Simulation summary

compound; space group; case; method; remark; result
niobium nitride; No. 225; in compression along [111], other stresses relaxed; r²SCAN; in r2SCAN the structure is unstable, or nearly so, even before it's strained; tensile modulus at low strain 184 GPa
amorphous In-Zn-O with In:Zn = 5:1; -; "In atom (bonded to 5 O; 3.98 Å from the defect) at an O vacancy holding one H (charge +1; as H on metal; the missing O was bonded to 3 In; nearest metals In at 1.9 Å, In at 2.0 Å, In at 2.1 Å, In at 3.6 Å and In at 3.7 Å)"; r²SCAN; "such values missed their lab check, which had only other elements; a learned potential made the glass"; "C_Q(¹¹⁵In) 264 MHz; asymmetry parameter η of the electric field gradient tensor 0.59"
monoclinic HfO2; P21/c; Mn on Hf's site, charge -2, 5 unpaired electrons, no free-carrier scattering, averaged over directions; PBEsol (partly with r²SCAN force constants) + T-matrix and Boltzmann transport; "the same calculation in r2SCAN missed its lab check on dopants that give free carriers; the defect's scattering is probably a little low; leaves out scattering by the defect's spin or reorientation; the host's anharmonic force constants fit less well than usual"; "concentration of defects at which the phonon thermal conductivity at room temperature falls by 10% 6.4e+19 per cm³; concentration of defects at which the phonon thermal conductivity at room temperature falls by 50% 9e+20 per cm³"
4H-silicon carbide; -; defect pair of a C self-interstitial and a S-on-C substitution, on the quasi-cubic site of C, net spin 1 μB at charge +3 and 0 μB at charge +2, in a metastable form at charge +2; r²SCAN; "the pair isn't bound at some charges; such energies were too low in their lab check"; "vertical PL energy, conduction band electron captured by the defect at q = +3 1.58 eV; vertical optical ionization energy, hole to the valence band, initial charge state +3 1.03 eV"
α-quartz SiO2(0001) (bare, siloxane-bridged surface, no silanols); -; etch step (*O)4Si + H2O(g) → (*O)3Si(OH) + *OH (H2O breaking the Si-O back bond), 1.44 nm² cell; HSE06-D3(BJ)//r²SCAN+rVV10; not checked against measurements; ΔEr for the best of the sites examined (separated reactants to product) -0.63 eV
bare Cu(110); -; ordered monolayer of the thiol C12H26S (R-SH → RS* + ½ H2, R = dodecyl); BEEF-vdW on rev-vdW-DF2 geometries; "not checked against measurements; without the metal adatoms that real thiolates bind; a thicker slab binds a little more weakly; a small difference, which magnifies errors"; "reaction energy ΔEr per molecule inserted into the monolayer (from 3.72 to 4.46 molecules/nm², negative if downhill) -1.9 eV; reaction energy ΔEr per molecule inserted into the monolayer (from 4.46 to 5.58 molecules/nm², negative if downhill) -2.2 eV"
CuBr (110); -; reaction Cu(PMe3)* + Br* → Cu vacancy + CuBr(PMe3)(g) at a top Cu atom (originally bonded to 3 Br), 1.78 nm² cell; HSE06-D3(BJ)//r²SCAN+rVV10; "not checked against measurements; the whole slab distorted, so it may not be the real surface"; desorption energy (E_des) of the etch product 2.42 eV
short-circuited W(110)/wurtzite Al0.67Sc0.33N(0001)/W(110) capacitor; -; 8 cation planes thick, ordered alloy with zigzag chains of the rarer cation, bcc W strained to fit the film, abrupt single-domain model, with 1 N added for each outermost cation at its top interface, at the top electrode; PBEsol on r²SCAN+rVV10 geometries; "the same calculation in r2SCAN+rVV10 missed its lab check; an electrode reconstructed; includes any change in the interface's bonding"; change in electron Schottky barrier height on polarization reversal (P away from minus toward the electrode) 0.37 eV
amorphous multicomponent oxide with In, Ga and Zn cations in a mole ratio of 3:1:1; -; "O atom (bonded to 3 In and 1 Zn; 3.12 Å from the defect) at an O vacancy with one H 2.7 Å away (charge -1; as H on metal; the missing O was bonded to 4 In; the metals nearest to the vacant site are In at 1.9 Å, In at 2.3 Å, In at 2.6 Å, In at 2.7 Å and In at 2.8 Å)"; HSE06 on r²SCAN geometries; "such values missed their lab check; a learned potential made the glass; it may ionize in a larger cell; metals trap two of the electrons, and in HSE06 such forms are almost never as stable as charge +1"; electric quadrupole coupling constant C_Q of the O-17 nucleus -2.67 MHz
the gas-phase silylation VCl4 + SiHCl3 → V(SiCl3)Cl3 + HCl; -; -; ωB97X-D3(BJ); -; "change in entropy from reactants to products at 298 K and 1 bar -9.6 J/(mol K); ΣZPE(products) − ΣZPE(reactants) -7.2 kJ mol⁻¹"
hydrogen interstitial (H_i) in amorphous In-Sb oxide with In:Sb = 5:1; -; Fermi level at the conduction band minimum, against ½H2; HSE; "a learned potential made the glass; not checked against measurements"; "formation energy standard deviation among defect sites, charge +1 0.26 eV; σ(E_form) over sites (q = -1, hydride only at q = -1) 0.19 eV"
shorted Hf0.5Zr0.5O2-based FeCAP (Pca21 phase, (111) orientation) with Rh(111) electrodes; -; 6 cation planes thick, ordered alloy, fcc Rh strained to fit the film, abrupt single-domain model, polarization counted from cubic fluorite, with 1 O removed for each outermost cation at its top interface, polarized away from the top interface, at the interface that the polarization points away from; r²SCAN+rVV10; not checked against measurements; "d(outermost film cations–first electrode plane) 2.25 Å; rumpling of the electrode's first atomic plane 0.30 Å; Bader charge summed over the near half of the electrode, per interface area -6.03 e/nm²"
amorphous In-Ga-O with In:Ga = 2:1; -; "O atom (bonded to 1 In and 2 Ga; 3.32 Å from the defect) at interstitial H (charge -1; as a hydroxyl; nearest metals In at 2.4 Å, In at 2.5 Å, In at 2.5 Å, In at 2.9 Å and Ga at 3.2 Å)"; r²SCAN; "such values missed their lab check; a learned potential made the glass; it may ionize in a larger cell; metals trap two of the electrons, and in HSE06 such forms are almost never as stable as charge +1; includes a lasting rearrangement of the glass"; "electric quadrupole coupling constant C_Q of the O-17 nucleus 5.58 MHz; asymmetry parameter η of the electric field gradient tensor 0.28"
wurtzite AlN with In on 12.5% of the cation sites and Gd on 12.5% of the cation sites; -; stress-free, one quasi-random Al36In6Gd6N48 cell, uniform polarization reversal through the layered hexagonal structure; LDA; not checked against measurements; "energy barrier for polarization reversal 236.0 meV per formula unit; E_reversed − E_initial (dopants fixed in place) 1.5 meV per formula unit; spontaneous polarization Ps (half the switched charge along c) 123.0 μC cm⁻²"
gaseous RuCpMe; -; name: (cyclopentadienyl)(methyl)ruthenium; binary-encounter-Bethe (BEB) theory on G0W0 levels//ωB97X-D3(BJ); not checked against measurements; "8 eV total electron ionisation (EI) cross-section 0.272 Å²; 10 eV total electron ionisation (EI) cross-section 1.52 Å²; 12 eV total electron ionisation (EI) cross-section 3.17 Å²; 15 eV total electron ionisation (EI) cross-section 6.10 Å²; 20 eV total electron ionisation (EI) cross-section 11.0 Å²; 30 eV total electron ionisation (EI) cross-section 17.7 Å²"
adsorbate-free Rh(111); -; "band of the umbrella of CH3 bonded to two Rh (mixed with the antisymmetric deformation of CH3 bonded to two Rh; one mode per cell) at the reacting site after the step AlMe3 → AlMe2* + Me*, 1.0 nm² cell"; r²SCAN+rVV10; "such values missed their lab check in r2SCAN+rVV10; the product may have lower forms"; "harmonic wavenumber 1328 cm-1; harmonic frequency ω of the deuterated analog (D for H) 989 cm-1"